Calculated properties

rev-vdW-DF2 gives PH adsorbed on the Co/Si-terminated CoSi₂(110) surface (remark: this method missed its lab check) a formation energy relative to PH₃(g) and H₂(g) of -0.93 eV.
r2SCAN on r2SCAN+rVV10 geometries gives reacted SiMe2(NMe2)2 (split into C6H17N2Si (on N and Si) and H (on N)) on bare β-Si3N4(0001) (coverage 0.67 per nm²) (remark: the surface is metastable, as it has a lower form; other products may be lower) an adsorption-induced vacuum level shift ΔE_vac (relative to the surface without adsorbate) of -1.37 eV.
optB88-vdW//rev-vdW-DF2 gives splitting of Co(CH₂CHCH₂)(CO)₃* into co-products Co(CH₂CHCH₂)(CO)₂* and CO* on the (0001) face of cobalt (remark: this method puts whole depositions too far uphill; a ligand is bound by another atom than usual) a reaction energy at infinite separation of the adsorbed species of -0.48 eV.
rev-vdW-DF2 predicts that an adatom of Ti on free-standing monolayer WSe2 (2H) under 2% biaxial compression has a favoured charge state q for EF in the middle of the gap of 0.00 e.
transition-state theory on HSE06-D3(BJ)//r2SCAN+rVV10 gives the reaction Bi(CH3)3(g) → Bi(CH3)2* + CH3* (dissociative adsorption; Bi(CH3)2 goes to the In atom and CH3 to the P atom) at the two atoms of one dimer (bare In and bare P) on clean InP(001)-2×4 reconstruction with mixed dimers (2.77 nm² surface cell) (remark: r2SCAN+rVV10 missed its lab check on barriers) a log10 of the number of barrier crossings per second per free site from the gas at 1 Torr and 400 °C of -9.9, a log10 of the number of barrier crossings per second per free site from the gas at 1 Torr and 550 °C of -7.7, a log10 of the number of barrier crossings per second per free site from the gas at 1 Torr and 700 °C of -6.2, a log10 of the rate constant (s⁻¹) for reaction from the adsorbed state at 400 °C of -4.2, a log10 of the rate constant (s⁻¹) for reaction from the adsorbed state at 550 °C of -1.1 and a log10 of the rate constant (s⁻¹) for reaction from the adsorbed state at 700 °C of 1.0.
r2SCAN+rVV10 on rescaled rev-vdW-DF2 geometries gives penetration of atomic boron into the scandium-terminated (010) surface of ScSi (axes c < a < b, 1.7 B atoms/nm², from its most stable site up to 2.15 Å deep to that 2.15 to 4.3 Å deep) (remark: not checked against measurements; run without spin, though it may be magnetic; metastable, as a structure with a displaced host atom lies over 1 eV lower; the saddle leads to a state with a displaced host atom; not the effective barrier, as the route passes a lower minimum that would trap the atom) a transition-state energy relative to the initial state, excluding zero-point energy of 0.79 eV.
ωB97M-V//ωB97X-D3(BJ) gives the gas-phase dissociation BMe2Ph⁺ → BMePh + CH3⁺ (remark: not checked against measurements) a dissociation energy at 0 K of 5.53 eV.
optB88-vdW//rev-vdW-DF2 gives the reaction SiH(CH3)3* → SiH(CH3)2* + CH3* on Ru(0001) precovered with 5.9 Cl per nm² (1.02 nm² cell) (remark: the same calculation in rev-vdW-DF2 missed its lab check on clean surfaces' barriers; the barrier may be too high, as the path starts above the reactants' lowest state; any barrier to entering the layer is left out; only an estimate, as no saddle converged) an ETS relative to the gas-phase reactant of -0.02 eV.
r2SCAN+rVV10 gives the reaction SnH4(g) → SnH3* + H* (dissociative adsorption; SnH3 goes to the Sn atom and H to the Ge atom) at the two atoms of one dimer (bare Ge and bare Sn) on 2×1 reconstruction of the clean Ge(001) surface (surface cell area 2.56 nm²) (remark: not checked against measurements) a ΔE_ads before reaction (negative if bound) of -0.59 eV and an energy of reaction from isolated reactants to product, at the best site identified of -1.69 eV.
r2SCAN+rVV10 predicts that single V atom on unsupported 1H-phase MoSe₂ monolayer with one substitutional O at an upper-face Se site (initial adsorption site, atom arriving from below) (remark: this method missed its lab check) has a height above the mid-plane of the sheet of -2.97 Å.
r2SCAN meta-GGA gives S substituting for Cu at the coincidence interface of Al-terminated θ-CuAl₂(001) with O-terminated α-quartz SiO₂(0001) (solute on the most open Cu site, one per 1.08 nm², 3:5 cell match, 15° rotation, SiO₂ strain 3.5% and -0.4%) (remark: not checked against measurements; an idealized interface, with no sites tried inside the SiO2; the partner has distorted; the solute relaxes over 1 Å off that site) a segregation energy from its most stable form, off the lattice sites beside an empty Cu site, in bulk CuAl2 (negative if bound) of -2.39 eV.
r2SCAN+rVV10 gives α-quartz SiO2(10-10) with 7.6 vicinal silanols per nm², after adsorbing 6.1 HF per nm² (surface unit cell of 1.31 nm²) (remark: from a provisional projection) an ICOHP(F-Si), mean for added F bonded to 1 Si of -9.05 eV and a ⟨ICOBI⟩(F–Si), added F, CN_Si = 1 of 0.67.
harmonic transition-state theory on optB88-vdW//rev-vdW-DF2 predicts that the reaction Rh(C2H4)2(Cp)* + H* → Rh(C2H4)2* + CpH* on Rh(100) (remark: the same calculation in rev-vdW-DF2 missed its lab check on barriers; an adsorbate's ring lies on the surface, and has nearly left its metal; the path may rise further; the barrier may be far too high, as the path may not begin at the reactant's lowest pose; only an estimate, as no saddle converged) has a log10 of the forward rate constant in s⁻¹ at 200 °C, per site at unit coverages of 2.2, a log10 of the forward rate constant in s⁻¹ at 300 °C, per site at unit coverages of 4.0 and a log10 of the forward rate constant in s⁻¹ at 400 °C, per site at unit coverages of 5.3.
rev-vdW-DF2 gives the reaction MoH2Cp2* → MoH2(cyclo[CCHCHCHCH])(Cp)* + H* on Mo(321) precovered with 10.8 O per nm² (1.67 nm² surface supercell) (remark: this method missed its lab check on clean surfaces' barriers; the barrier may be too low, as DFT didn't follow the whole path; the path may rise further; only an estimate, as no saddle converged) an ETS relative to the gas-phase reactant of -1.11 eV.
r2SCAN+rVV10 predicts that initially bare Ir(100), after adsorbing 6.8 Cl per nm² (1.18 nm² cell) (remark: from a provisional projection) has an ICOHP_avg,before of retained Ir–Ir back bonds for surface Ir that ends up bonded to 1 added Cl of -1.62 eV and a post-modification mean ICOHP of surviving Ir-Ir back bonds at surface Ir bonded to 1 added Cl of -1.53 eV.
ωB97M-V/C-PCM//B3LYP-D4 predicts that H₃O⁺-assisted cleavage of the Si–Ge bond by HF in water for the Si(GeH₃)₂(OH)-GeH₃ cluster model of SiGe (3 more waters included explicitly, 1 mol dm⁻³ etchant with its components already associated, proceeds associatively) (remark: this method missed its lab check; the change with temperature is unreliable; ωB97M-V's barriers for Ge and SiGe are far above those from measured etch rates) has a decadic logarithm of the Eyring–Polanyi rate per bond in s⁻¹ at 80 °C with the pre-formed etchant complex at 1 mol dm⁻³ of -7.7.
HISS predicts that interstitial O in amorphous In-Zn oxide (In:Zn = 5:1) (at a site where it rests at charge 0 as a peroxide ion, with O bonded to Zn at 2.02 Å, Zn at 2.04 Å, In at 2.26 Å, and O bonded to In at 2.14 Å, In at 2.15 Å) (remark: a learned potential made the glass; not checked against measurements, and a related check on crystals missed; one site in one model; includes a lasting rearrangement of the glass) has an Ec − ε(0/2−) of 1.16 eV and an ε(0/2−) − Ev of 1.65 eV.
HSE06 on r2SCAN geometries gives InAlP₂ (P-4m2) with 6.25% of the P sites occupied by O (1.4×10²¹ cm⁻³) (long-range-ordered alloy, regularly spaced neutral dopants, constrained to the pristine r2SCAN cell, no SO coupling) (remark: not checked against measurements) a VBM shift upon doping, with host-core alignment of -0.110 eV, a spectral weight PKm(k) of the valence band edge state of 80 %, an O character of the VBM of 1.2 %, an Ev(minority spin) − Ev(majority spin) of 0.024 eV, a doping-induced conduction band edge shift (aligned at the host cores) of 0.139 eV and a CBM spectral weight of 75 %.
HSE06 ΔSCF on r2SCAN+rVV10 geometries gives a C atom (in a molecule with no bond to the surface; bonded to 3 H and C; one of 6 alike) of intact adsorbed 2,2,6,6-tetramethyl-3,5-heptanedione (enol) on hydroxylated α-Al₂O₃(0001) surface with 15.3 bridging OH groups per nm² (0.73 nm⁻² coverage) (remark: not checked against measurements) a core-level C 1s binding-energy shift (relative to C bonded to 3 H and C in gaseous Hthd, a mean over 6 such atoms) of -0.65 eV.
r2SCAN meta-GGA gives an O atom (bonded to 3 In and 1 Zn; 2.34 Å from the defect) at an O vacancy holding one H (charge +1; as H on metal; the missing O was bonded to 2 In, 1 Ga and 1 Zn; nearest metals Ga at 1.8 Å, Zn at 2.3 Å, In at 2.6 Å, In at 2.9 Å and In at 3.1 Å) in amorphous mixed oxide of indium, gallium and zinc in the atomic proportions 3:1:1 (remark: such values missed their lab check; a learned potential made the glass) a C_Q(¹⁷O) of 4.11 MHz and an electric field gradient asymmetry parameter of 0.53.
r2SCAN with HSE06 band edges predicts that an iridium dopant on a boron site in cubic BAs has a ZPL energy for electron capture by the +1 charge state of 1.02 eV.
r2SCAN-D4/SMD//B3LYP-D4 predicts that the aqueous Si(GeH₃)(OH)₂-GeH₃ + HF₂⁻ reaction (Si–Ge cleavage, SiGe cluster model) (extra explicit waters: 4, etchant: 1 M, mechanism: associative) (remark: this method missed its lab check) has a G_rel of the product complex (25 °C, reference: infinitely separated reactants) of -88.6 kJ/mol.
r2SCAN meta-GGA gives Ga at an Ni site in a-Ni₅₀Ta₅₀ (average over sites) (remark: not checked against measurements; a learned potential made the glass; only 2 sites gave a value; sites were chosen for an easy hop of the host's atom) an Eb(solute–V_Ni), neighbouring pair, positive for attraction of -0.04 eV and an Em (hop into adjacent Ni vacancy) of 1.50 eV.
HSE06 on r2SCAN+rVV10 geometries gives zinc blende GaN co-doped with 12.5% Li and 25% Si on the cation sites (0 GPa, Ga₃₀Si₁₂Li₆N₄₈ quasirandom supercell, single configuration) (remark: not checked against measurements) an energy above the wurtzite phase of 49.0 meV per formula unit.